compound & symmetry & system & theory & remark & result \\
\hline
Ru single atom on pristine 1T-phase HfSe$_2$ monolayer, free-standing & - & adsorbed state, relaxed & r2SCAN+rVV10 & this method missed its lab check & perpendicular distance from the mid-plane of the sheet 2.07 Å \\
LiNbO$_3$ (lithium metaniobate) & R3c & LiNbO$_3$-type, (0001)[2-1-10] shear, other stress components relaxed & r²SCAN & this method missed its lab check & ideal shear strength (first maximum of the true stress) 7.16 GPa; normalized ideal shear strength τ$_{max}$/G 0.122 \\
NiSi & Pnma & free-standing 1.17 nm thick (010) film, 7 atomic layers, with 3.5 F atoms/nm² adsorbed in an ordered layer on the top face & r²SCAN & - & vertical distance of fluorine above the slab's uppermost atom 1.47 Å; shortest F(ads)–Si interatomic distance 1.62 Å \\
amorphous In-Ga-Zn-O (In:Ga:Zn = 2:2:1) & - & Ga atom (bonded to 5 O; 3.36 Å from the defect) at interstitial H (charge -1; as H on metal; nearest metals Zn at 1.6 Å, In at 1.9 Å, In at 3.0 Å, Zn at 3.3 Å and Zn at 3.3 Å) & HSE06 on r2SCAN geometries & such values missed their lab check; a learned potential made the glass; usually not the lowest form at this charge; includes a lasting rearrangement of the glass & nuclear quadrupole coupling constant C_Q of ⁷¹Ga 14.0 MHz \\
AlN (aluminium nitride) & P6$_3$mc & periodically ordered alloy containing 1 Mg_Al per 8 Al lattice sites, wurtzite, charge-neutral Al$_7$MgN$_8$ supercell, space group P3m1, uniaxial tension along [0001], other stress components relaxed & r²SCAN & - & energy relative to the unstrained structure at 14.2% tensile strain 193.3 meV atom⁻¹; energy relative to the unstrained structure at 14.7% tensile strain 205.6 meV atom⁻¹; energy relative to the unstrained structure at 15% tensile strain 212.0 meV atom⁻¹; energy relative to the unstrained structure at 15.3% tensile strain 219.7 meV atom⁻¹ \\
dissociation of adsorbed CHNH into adsorbed CH and NH on Si-terminated C49 TiSi$_2$(021) (lattice parameters a < c < b) & - & - & rev-vdW-DF2 & this method missed its lab check & forward activation barrier from the adsorbed reactant 0.64 eV \\
tetragonal BaTiO$_3$(001) film (space group P4mm) between two short-circuited SrO-terminated SrRuO$_3$(001) electrodes & - & 17 cation planes thick, ending in TiO2, cubic perovskite SrRuO3 strained to fit the film, abrupt single-domain model, with Hf in place of all the outermost cations at its top interface, at the top electrode & LDA on r2SCAN+rVV10 geometries & the same calculation in r2SCAN+rVV10 missed its lab check; a band edge may be pinned at the Fermi level; includes any change in the interface's bonding & switching-induced shift of the electron injection barrier (P away from minus toward the electrode) 0.59 eV \\
AlMe2(OiPr) adsorbed on bare Ir(111) & - & coverage 0.98 per nm², intact & r2SCAN+rVV10 & partly dissociated, with a bond stretched by over 18% & shortest bond from adsorbate Al to surface Ir 2.47 Å; shortest bond from adsorbate C to surface Ir 2.16 Å; shortest bond from adsorbate O to surface Ir 2.15 Å; maximum adsorption-induced Al–C bond length change 0.379 Å; maximum adsorption-induced Al–O bond length change 0.098 Å; maximum adsorption-induced C–O bond length change 0.024 Å \\